gas-phase reaction AsEt2 → AsEt + Et | r2SCAN-D4//PBE0-D3(BJ) | bond dissociation enthalpy at 298 K: 222.7 kJ/mol